r2SCAN ΔSCF on r2SCAN+rVV10 geometries run on gaseous triethylantimony (SbEt3), Sb atom (bonded to 3 C), gas phase, single molecule (remark: its lab check passed, but lacked some of these elements; its calibration, in a metal, may not carry over) finished: core-level Sb 3d5/2 binding energy (from the vacuum level, calibrated to one measured line) = 533.93 eV
PBE0-D3(BJ) run on gas-phase reaction Co(CO)2(NO)(NH3) → Co(CO)2(NO) + NH3 finished: Co-N distance to the leaving ligand in the reactant = 2.096 Å, total Wiberg-Mayer bond order to the leaving ligand = 0.23, relaxed force constant of the bond that breaks = 99 N/m, Bader charge on the leaving ligand in the reactant = 0.13 e, electronic dissociation energy to unrelaxed fragments = 112 kJ/mol
r2SCAN+rVV10 run on silicon (100) surface in the 2×1 reconstruction with one hydrogen atom bonded to each dimer atom, O atom (in C8H11O2Si; bonded to C and Si; one of 2 alike) of the adsorbed product of the step Si-H* + SiPh(OMe)3 → Si-SiPh(OMe)2* + MeOH, surface coverage 0.85 nm⁻² (remark: the product may have lower forms) finished: bond length O-C = 1.42 Å, bond length O-Si = 1.64 Å, height above the adsorbate-free surface's top heavy atom = 2.1 Å
ωB97M-V//r2SCAN+rVV10 run on gaseous GaF2(C2H5) (remark: only r2SCAN+rVV10 has a lab check's verdict) finished: dimerisation energy (per dimer, negative if bound) = -1.82 eV
optB88-vdW//rev-vdW-DF2 run on MoO(NH₃)Cl₃* decomposition to MoO(NH₂)Cl₃* + H* over Mo/N-terminated β-Mo₂N(001) (remark: this method puts whole depositions too far uphill) finished: reaction energy (each species adsorbed separately) = -0.12 eV
r2SCAN ΔSCF on r2SCAN+rVV10 geometries run on hydroxylated monoclinic HfO₂(-111) surface (2.3 terminal OH/nm², 2.3 bridging OH/nm²), O atom (in C2H6HfO2; bonded to C and Hf) of the adsorbed product of the step O-H* + O-Hf(OMe)3* → (O)2Hf(OMe)2* + MeOH (earlier: Hf(OMe)4 monomer binds at O-H and loses OMe as MeOH), surface coverage 0.76 nm⁻² (remark: its lab check passed, but had no case like this; the product may have lower forms) finished: core-level O 1s binding energy (from the vacuum level of the adsorbate-free surface, calibrated to one measured line) = 536.67 eV, core-level O 1s binding-energy shift (relative to the substrate's own line) = 1.47 eV, initial-state part of the O 1s shift (relative to the substrate's own line) = 0.38 eV, final-state (screening) part of the O 1s shift (relative to the substrate's own line) = 1.09 eV
rev-vdW-DF2 run on splitting of chemisorbed SiHI₂ into adsorbed SiHI and an iodine adatom on Si-terminated NiSi₂(111) (remark: this method missed its lab check) finished: activation barrier from the adsorbed reactant = 0.51 eV
HSE06-D3//r2SCAN+rVV10 run on HNMe2 adsorbed on amorphous Al2O3 with 7.2 F per nm², adsorbed as the whole molecule, 0.90 per square nanometre (remark: not checked against measurements; one small patch, and a learned potential made the glass; the surface is metastable, as it has a lower form) finished: adsorption energy (negative if bound) = -2.03 eV